Formula & Space group & System & experimental value & Functional & Remark & Result \\
\hline
Ti$_{2}$CoP & #38 & - & - & r²SCAN & - & calculated bandgap energy 0.0 eV \\
KAg$_{2}$ & #74 & - & - & PBEsol & - & Θ$_{D}$ (elastic) 168.1 K \\
MgZnCdSeTe$_{2}$ & #5 & - & - & PBEsol & doubtful & mean electronic dielectric constant ε$_{∞}$ 7.427; n$_{∞}$ (orientational average) 2.725 \\
Ba2TlVO6 & I4/m & - & - & LDA & - & calculated bandgap energy 1.4 eV \\
ordered Cs$_{2}$Se$_{0.5}$Te$_{0.5}$ & #166 & - & - & AM05 & - & calculated E$_{g}$ (direct) 2.095 eV \\
LiNbO3-type MgSiO$_{3}$ & - & - & MgSiO3 (bridgmanite, Pnma): shear modulus = 184.2 GPa; MgSiO3 (phase not stated): Young's modulus = 90 GPa (ceramic) & PET-OMAD-S (machine-learned potential) & - & VRH shear modulus G 146.2 GPa; aggregate Young's modulus Y (VRH) 362.3 GPa; C$_{11}$ 468.9 GPa; C$_{12}$ 157.6 GPa; C$_{13}$ 118.1 GPa; C$_{33}$ 375.5 GPa \\
L12 VPt$_{3}$ & - & +3% uniaxial strain along [001] & - & CHGNet 0.3.0 (machine-learned potential) & - & frequency of the lowest Γ-point optical mode (negative values denote imaginary frequencies) 35.08 1/cm \\
Ba$_{3}$In$_{2}$Zn & #123 & - & - & PBEsol & - & frequency of the lowest Γ-point optical mode (negative values denote imaginary frequencies) 47.84 1/cm \\